Calculations on trigonal Rh-Ir-Pt compound Rh4IrPt7 (P-3m1) with r2SCAN yield a theoretical band gap including spin-orbit coupling of 0.00 eV. With HSE06, we obtain for orthorhombic rubidium nickel arsenide (Rb2NiAs2) (Cmcm) a theoretical smallest valence-to-conduction band separation at the same k-point of 1.60 eV and a theoretical band gap including spin-orbit coupling of 1.56 eV. With r²SCAN+U, we obtain for RaMn2O4 (P21/m) a magnetization M of 0.0 μB per atom. With r²SCAN+rVV10, we obtain for CH3NH3SnCl3 (Pm) a b-axis electron effective mass of 0.71 mₑ, an effective electron mass at 11° to the a direction of 1.1 mₑ and an electron effective mass in a direction tilted 11 degrees from the perpendicular to the ab plane of 1.3 mₑ.